Calculated properties

At the HSE06 ΔSCF on r2SCAN geometries level, an In atom (neighbours O at 2.11, 2.17, 2.20, 2.25 and 2.30 Å; H at 1.92 Å; nearest metal Ga at 3.11 Å; 1.92 Å from the defect) at an O vacancy holding one H (charge +1; as H on metal; the missing O was bonded to 3 In and 1 Ga; nearest metals In at 2.2 Å, Ga at 2.3 Å, In at 2.3 Å, In at 2.7 Å and Ga at 3.6 Å) in amorphous InGaZnO4 (remark: not checked against measurements; a learned potential made the glass; without the cell's charged background, about 0.2 eV higher per unit of positive charge) shows a core-level In 3d binding-energy shift (relative to its element's mean in the defect-free film) of -0.11 eV. At the HSE06 ΔSCF on r2SCAN geometries level, an In atom (with a share of the trapped electrons; neighbours O at 2.12, 2.25, 2.27 and 2.64 Å; nearest metal In at 3.19 Å; 2.48 Å from the defect) at interstitial H (charge -1; as a hydroxyl; nearest metals In at 2.5 Å, Zn at 2.6 Å, In at 2.7 Å, In at 2.7 Å and In at 3.0 Å) in amorphous phase of In-Ga-Zn-O with 4:1:1 cation stoichiometry (remark: not checked against measurements; a learned potential made the glass; it may ionize in a larger cell; metals trap two of the electrons, and in HSE06 such forms are almost never as stable as charge +1; without the cell's charged background, about 0.2 eV higher per unit of positive charge) shows a core-level In 3d binding-energy shift (relative to its element's mean in the defect-free film) of -0.84 eV. At the LAK ΔSCF on r2SCAN geometries level, an In atom (with a share of the trapped electrons; neighbours O at 2.07, 2.14 and 2.15 Å; nearest metal In at 2.87 Å; 1.81 Å from the defect) at an O vacancy (charge 0; the missing O was bonded to 4 In; nearest metals In at 1.8 Å, In at 2.2 Å, In at 2.3 Å, In at 2.4 Å and Ga at 3.6 Å) in amorphous In-Ga mixed oxide with a molar In-to-Ga ratio of 3:1 (remark: not checked against measurements; a learned potential made the glass) shows a core-level In 3d binding-energy shift (relative to its element's mean in the defect-free film) of -0.36 eV. At the PBEsol ΔSCF on r2SCAN geometries level, an O vacancy defect in bixbyite In2O3 (charge +2, atom: In with 5 O at 2.09 to 2.15 Å, 2.4 Å from the defect) (remark: such values missed their lab check, which had only other elements) shows a core-level In 3d binding-energy shift (relative to the same site in the perfect crystal) of 1.05 eV and a core-level In 3d binding-energy shift (relative to the mean over In's sites in the perfect crystal) of 1.02 eV. At the HSE06 ΔSCF on r2SCAN geometries level, an In atom (with a share of the trapped electrons; neighbours O at 2.07, 2.11 and 2.13 Å; nearest metal In at 3.17 Å; 3.86 Å from the defect) at an O vacancy holding one H (charge -1; as H on metal; the missing O was bonded to 3 In; nearest metals In at 2.1 Å, In at 2.1 Å, In at 3.1 Å, In at 3.6 Å and Ga at 3.7 Å) in amorphous phase of In-Ga-Zn-O with 10:1:1 cation stoichiometry (remark: not checked against measurements; a learned potential made the glass; it may ionize in a larger cell; metals trap two of the electrons, and in HSE06 such forms are almost never as stable as charge +1; includes a lasting rearrangement of the glass; without the cell's charged background, about 0.2 eV higher per unit of positive charge) shows a core-level In 3d binding-energy shift (relative to its element's mean in the defect-free film) of -1.24 eV. According to HSE06 ΔSCF on r2SCAN geometries, an In atom (neighbours O at 2.02, 2.09, 2.14 and 2.21 Å; H at 1.81 Å; nearest metal Zn at 3.01 Å; 1.81 Å from the defect) at an O vacancy holding two H (charge +2; as one H on metal and a hydroxyl; the missing O was bonded to 4 In; nearest metals In at 2.0 Å, In at 2.2 Å, In at 2.3 Å, In at 2.5 Å and Ga at 3.5 Å) in amorphous In-Ga-Zn oxide (In:Ga:Zn = 3:1:2) (remark: not checked against measurements; a learned potential made the glass; includes a lasting rearrangement of the glass; without the cell's charged background, about 0.2 eV higher per unit of positive charge) has a core-level In 3d binding-energy shift (relative to its element's mean in the defect-free film) of 0.17 eV. At the HSE06 ΔSCF on r2SCAN geometries level, an In atom (with a share of the trapped electrons; neighbours O at 2.10, 2.20 and 2.21 Å; nearest metal In at 2.86 Å; 1.7 Å from the defect) at an O vacancy holding one H (charge -1; as H on metal; the missing O was bonded to 1 In, 1 Ga and 2 Zn; nearest metals In at 1.7 Å, In at 2.1 Å, Zn at 2.2 Å, Ga at 2.7 Å and Zn at 3.2 Å) in amorphous In-Ga-Zn oxide (In:Ga:Zn = 1:1:2) (remark: not checked against measurements; a learned potential made the glass; metals trap two of the electrons, and in HSE06 such forms are almost never as stable as charge +1; includes a lasting rearrangement of the glass; without the cell's charged background, about 0.2 eV higher per unit of positive charge) shows a core-level In 3d binding-energy shift (relative to its element's mean in the defect-free film) of -0.18 eV. According to HSE06 ΔSCF on r2SCAN geometries, an In atom (with a share of the trapped electrons; neighbours O at 2.15, 2.18, 2.19, 2.22 and 2.33 Å; nearest metal Ga at 3.06 Å; 2.11 Å from the defect) at an O vacancy (charge 0; the missing O was bonded to 2 In and 2 Zn; nearest metals Zn at 1.6 Å, Zn at 1.9 Å, In at 2.1 Å, In at 2.5 Å and Ga at 3.4 Å) in amorphous phase of In-Ga-Zn-O with 2:1:1 cation stoichiometry (remark: not checked against measurements; a learned potential made the glass) has a core-level In 3d binding-energy shift (relative to its element's mean in the defect-free film) of -0.28 eV.